hexagonal gallium(III) nitride, K(Ga) center, total spin moment of 1 μB in the -1 charge state and 0 μB in the -2 charge state by DD-r2SCAN (remark: such values missed their lab check) => emission width at 0 K (electron capture at charge -1) 0.42 eV, emission width at 0 K (hole capture at charge -2) 0.38 eV
4H-silicon carbide, Ti(Si) center, Si(k) site, total magnetization 0 μ_B (q = 0) and 1 μ_B (q = -1) by HISS (remark: such values missed their lab check) => emission width at 0 K (hole capture at charge -1) 0.45 eV
zinc-blende gallium(III) arsenide (#216), Pt(Ga) center, total spin moment of 2 μB in the +1 charge state and 3 μB in the 0 charge state by hybrid DFT (HSE06) (remark: the spin is unsure; such values missed their lab check) => emission width at 0 K (electron capture at charge +1) 0.10 eV, emission width at 0 K (hole capture at charge 0) 0.09 eV
diamond-cubic germanium, interstitial vanadium atom, total spin moment of 3 μB in the +2 charge state and 4 μB in the +1 charge state by hybrid DFT (HSE06) (remark: such values missed their lab check) => emission width at 0 K (electron capture at charge +2) 0.04 eV, emission width at 0 K (hole capture at charge +1) 0.04 eV